Crystal; Symmetry; Functional; DOS within ~0.2 eV of EF [states/eV per atom]
HfSnSe4 (hafnium tin selenide); P2/m; r²SCAN+rVV10; 0.156